{"formula": "B1 ZrN", "case": "C-on-N substitution (C_N), dopant: C, 6.25%", "xc": "DFT-r2SCAN", "density of states N(E) averaged over approximately E_F ± 0.4 eV [states/eV per atom]": 0.310}
{"formula": "trigonal ordered Mg₀.₂₅Zn₀.₇₅O", "sg": "P3m1, No. 156", "case": "Au-on-Mg substitution (Au_Mg), 1/4 substitution", "xc": "DFT-PBE", "lattice parameter along the a axis [Å]": 3.292, "c-axis lattice parameter [Å]": 10.74, "average bond length at the dopant site (4 nearest neighbors) [Å]": 2.249, "per-atom volume change ΔV/V_0 [%]": 2.055}
{"formula": "Sn3SiGe4", "sg": "P-43m", "case": "P substituting for Ge, 6.25% P", "xc": "DFT-r2SCAN", "density of states N(E) averaged over approximately E_F ± 0.4 eV [states/eV per atom]": 0.130}
{"formula": "ilmenite NiTiO₃", "observed": "ordered moment 2.2 μB (trigonal, for Ni, 4.2 K)", "xc": "AM05+U", "largest atomic spin magnetic moment [μ_B]": 1.760}